{"formula": "TaZr3Si4C8", "sg": "#1", "xc": "SevenNet-l3i5 (machine-learned potential)", "E_f [eV per atom]": -0.14}
{"formula": "Zn2Sr", "sg": "#194", "xc": "r²SCAN", "remark": "doubtful: it includes the strain energy of another functional's geometry", "E_f [eV per atom]": -0.19}
{"formula": "Zn2CdMgSeS3", "sg": "#8", "xc": "r²SCAN", "remark": "doubtful: it includes the strain energy of another functional's geometry", "E_f [eV per atom]": -1.02}
{"formula": "AlZn2AuLa4", "sg": "#12", "xc": "r²SCAN+SOC", "remark": "doubtful: it includes the strain energy of another functional's geometry", "E_f [eV per atom]": -0.48}
{"formula": "Ni6PdPt5", "sg": "#71", "xc": "PBEsol", "E_f [eV per atom]": -0.07}
{"formula": "Ag2Pr2O5", "sg": "#12", "xc": "SevenNet-0 (machine-learned potential)", "E_f [eV per atom]": -1.87}
{"formula": "AuAgCoY8", "sg": "#8", "xc": "MS-B86bl", "E_f [eV per atom]": -0.26}
{"formula": "ScBi2SbSe6", "sg": "Cm", "case": "sheet, 1 layer", "xc": "LDA", "remark": "doubtful: it includes the strain energy of another functional's geometry", "E_f [eV per atom]": -0.61}
{"formula": "CdBeHg2Te4", "sg": "I-42m", "xc": "WC", "remark": "doubtful: it includes the strain energy of another functional's geometry", "E_f [eV per atom]": -0.25}
{"formula": "Cs3RbBr4F4", "sg": "Amm2", "xc": "r²SCAN+D4", "E_f [eV per atom]": -2.06}
{"formula": "Mg2Mo3O8", "sg": "P63mc", "xc": "r²SCAN+D3(BJ)-ATM", "remark": "doubtful: this method may have relaxed the cell to another structure than the given one", "E_f [eV per atom]": -2.39}
{"formula": "SnCu2Cl6", "sg": "#146", "xc": "LDA", "remark": "doubtful: it includes the strain energy of another functional's geometry", "E_f [eV per atom]": -0.85}
{"formula": "IrTa8", "sg": "#139", "xc": "HSE06", "remark": "doubtful: it includes the strain energy of another functional's geometry", "E_f [eV per atom]": -0.25}
{"formula": "Pb4MgS2Se3", "sg": "#160", "xc": "r²SCAN+rVV10", "E_f [eV per atom]": -0.84}
{"formula": "Zn2PdLaSi", "sg": "#44", "xc": "HSE06", "remark": "doubtful: it includes the strain energy of another functional's geometry", "E_f [eV per atom]": -0.69}
{"formula": "Sn3In4O12", "sg": "#1", "xc": "r²SCAN+rVV10", "remark": "doubtful: it includes the strain energy of another functional's geometry", "E_f [eV per atom]": -1.95}
{"formula": "In4Au4AgPd3", "sg": "#156", "xc": "PBEsol", "E_f [eV per atom]": -0.26}
{"formula": "KFrI2", "sg": "#166", "xc": "PBEsol", "E_f [eV per atom]": -1.61}
{"formula": "Mn3Nb2Ge", "sg": "#194", "xc": "PBEsol", "E_f [eV per atom]": -0.33}
{"formula": "CrAgO3F", "sg": "#12", "xc": "r²SCAN+rVV10", "E_f [eV per atom]": -1.57}
{"formula": "Pt4Mg8YCaSr2", "sg": "#8", "xc": "optPBE-vdW", "remark": "doubtful: it includes the strain energy of another functional's geometry", "E_f [eV per atom]": -0.68}
{"formula": "Cu2Ag2Ba2SeS3", "sg": "#8", "xc": "PBEsol", "E_f [eV per atom]": -0.91}
{"formula": "Ta3Sr5SbO15", "sg": "#156", "xc": "MACE-MPA-0 (machine-learned potential)", "E_f [eV per atom]": -2.96}
{"formula": "Cu3Co3Ni5", "sg": "#8", "xc": "HSE06", "remark": "doubtful: it includes the strain energy of another functional's geometry", "E_f [eV per atom]": 0.02}
{"formula": "Cu3NiCo2", "sg": "#156", "xc": "HSE06", "remark": "doubtful: it includes the strain energy of another functional's geometry", "E_f [eV per atom]": 0.06}
{"formula": "Pb6TeSe3Br4", "sg": "#1", "xc": "revTPSS", "remark": "doubtful: it includes the strain energy of another functional's geometry", "E_f [eV per atom]": -0.70}
{"formula": "Nb2Pt2Ag5Pd3", "sg": "Cm", "xc": "PET-MAD-S 1.6 (machine-learned potential)", "E_f [eV per atom]": -0.15}
{"formula": "HfTi3In2Al2", "sg": "I4mm", "xc": "LDA", "remark": "doubtful: it includes the strain energy of another functional's geometry", "E_f [eV per atom]": -0.32}
{"formula": "Bi3SbS2Se2Te2", "sg": "#8", "xc": "r²SCAN+rVV10", "remark": "doubtful: it includes the strain energy of another functional's geometry", "E_f [eV per atom]": -0.37}
{"formula": "GaAgCs2Cl6", "sg": "#225", "xc": "PBEsol", "E_f [eV per atom]": -1.43}
{"formula": "ReSrBa2O6", "sg": "#87", "xc": "PBEsol", "E_f [eV per atom]": -2.55}
{"formula": "In6Co4Ca", "sg": "#121", "xc": "PBEsol", "E_f [eV per atom]": -0.08}